Task: estimate the HSE06 hybrid DFT result for SnFeAg2S4 in No. 31 (remark: not the ground state).
Answer: largest spin moment on one atom 3.441 μB